At the PBEsol at r2SCAN's lattice level, a F dopant on an O site adjacent to a Si dopant on a Hf site (F(O)–Si(Hf)) in ferroelectric orthorhombic HfO2 (defect charge +1, O site with CN = 3, C1 point symmetry) shows a mean distance from Si to 3 O neighbours (for the defect's Si) of 1.642 Å and a bond length F-Hf (the shortest at the defect) of 2.074 Å.